Simulation summary

When Ru₂InPb₃ (space group Fmmm, No. 69) is calculated with HSE06, the density of states within about 0.4 eV of the Fermi energy is 0.616 states/eV per atom and the ω_max(Γ) of the simulation cell is 189.4 cm-1.